Simulation summary

formula & space group & case & experimental value & theory & remark & result \\
\hline
clean W(110) & - & surface W atom (bonded to 10 W, and to O of the adsorbate; 0.1 Å above the adsorbate-free surface's top heavy atom; one of 2 alike) beside the adsorbed product of the step MoO2Cl2 → MoO2Cl* + Cl*, 0.88 nm⁻² coverage & - & r2SCAN+rVV10 & the product may have lower forms & shortest W–W bond length 2.69 Å; longest W–W bond length 3.22 Å; bond length between surface W and adsorbate O 2.04 Å \\
underdense amorphous InGaZnO$_{4}$ of density 5.24 g/cm³ & - & O atom (bonded to 1 In, 1 Ga and 1 Zn; 3.16 Å from the defect) at interstitial H (charge -1; as H on metal; nearest metals Zn at 1.6 Å, Zn at 1.7 Å, Ga at 2.7 Å, Zn at 3.1 Å and In at 3.1 Å) & - & LAK on r2SCAN geometries & such values missed their lab check; a learned potential made the glass; usually not the lowest form at this charge & ¹⁷O quadrupolar coupling constant C_Q 3.32 MHz \\
gas-phase reaction Fe(C6H6)(cod) → Fe(C6H6) + cod & - & cod: 1,5-cyclooctadiene & - & a collision-limit estimate on r2SCAN-D4//PBE0-D3(BJ) & not checked against measurements; the functionals disagree widely & log10 of the upper limit to the high-pressure-limit rate constant (s⁻¹) at 200 °C -8.3; log10 of the upper limit to the high-pressure-limit rate constant (s⁻¹) at 300 °C -3.2; log10 of the upper limit to the high-pressure-limit rate constant (s⁻¹) at 400 °C 0.3 \\
FeI(CO)⁻ formation by electron attachment to gas-phase FeI$_{2}$(CO) with loss of a neutral iodine atom & - & - & - & PBE0-D3(BJ)//ωB97X-D3(BJ) & not checked against measurements & thermochemical threshold E$_{th}$(0 K) 0.81 eV \\
gaseous C2F3Cl & - & name: chlorotrifluoroethylene & - & binary-encounter-Bethe (BEB) theory on Hartree-Fock orbitals with an ωB97M-V threshold & - & peak total electron-impact ionisation cross-section 8.48 Å² \\
Cl in place of one Si atom 5.1 Å below the Si-terminated C49-TiSi2(021) surface & - & axes a < c < b & - & r2SCAN+rVV10 on rescaled rev-vdW-DF2 geometries & the same calculation in rev-vdW-DF2 missed its lab check on pure metals; the real surface would probably be partly covered by its own adatoms & Cl_Si defect formation energy with chemical potentials fixed by gas-phase HCl minus ½ H$_{2}$ for Cl and the elemental solid for Si 2.80 eV \\
amorphous SiCN:H with a hydrogen content of 39 at.% (simulation cell Si$_{36}$N$_{22}$C$_{28}$H$_{54}$) & - & one HCl molecule, most stable site in a single supercell, center 2.37 Å from the nearest unperturbed host atom, shortest guest–host distance d(H–N) = 2.00 Å & - & r2SCAN+rVV10 & not checked against measurements; the glass is a bond-switching model; for the intact gas, which may also react with the glass & solution energy (relative to the free gas, negative if bound) -0.38 eV; solution-energy zero-point correction ΔE$_{ZPE}$ 0.06 eV \\
Ta substituting for one Cu atom in the first layer of the Cu(110) surface & - & - & - & r2SCAN+rVV10 on rescaled rev-vdW-DF2 geometries & the same calculation in rev-vdW-DF2 missed its lab check on pure metals & E$_{f}$(Ta_Cu) with respect to solid Ta and Cu 2.18 eV; segregation energy relative to the equivalent site 3.7 Å below the surface (negative if this site is favored) 0.84 eV \\
aluminum on the boron site in freestanding monolayer h-BN & - & - & - & rev-vdW-DF2 & - & most stable charge state for E$_{F}$ at midgap 0.00 e \\
conversion of aqueous [Co(H$_{2}$O)$_{6}$]²⁺ to [Co(CH$_{3}$S)(H$_{2}$O)$_{5}$]⁺ by uptake of CH$_{3}$S⁻ and loss of H$_{2}$O & - & ligand, in any protonation state: methanethiolate & - & ωB97M-V/SMD//B3LYP-D4 with no outer waters & this method missed its lab check; the method's mean absolute error on like measurements is 8.1 log units & log K for binding at 25 °C 13.4; Δ$_{r}$G° at 25 °C -76.5 kJ/mol \\
gas-phase reaction W(C2Me2)(CO)5 → W(CO)5 + butyne & - & C2Me2: 2-butyne, butyne: 2-butyne & - & PBE0-D3(BJ) & this method missed its lab check & bond dissociation enthalpy at 298 K 130.9 kJ/mol; ΔS$_{rxn}$ at 298 K and 1 bar 159 J/(mol K) \\
Mo3Si & Pm-3n & - & formation enthalpy -116.4 kJ/mol (cubic) & PBEsol on rescaled r2SCAN geometries & - & formation energy -0.37 eV atom⁻¹ \\